DFT results

formula & case & method & remark & charge-state transition level (+/0) under the CBM [eV] & charge-state transition level (0/−) under the CBM [eV] & charge-state transition level (+/−) referenced to the VBM [eV] & charge-state transition level (+/0) referenced to the VBM [eV] & charge-state transition level (0/−) referenced to the VBM [eV] \\
\hline
one N atom replacing one O atom in a-InGaZnO₄ at a reduced density of 4.75 g/cm³ & at an O site originally bonded to Zn at 2.06 Å, In at 2.07 Å, In at 2.09 Å & HSE06 (relaxed in HSE06) & a learned potential made the glass; not checked against measurements, and a related check on crystals missed; one site in one model & 1.09 & 0.69 & 1.42 & 1.22 & 1.62 \\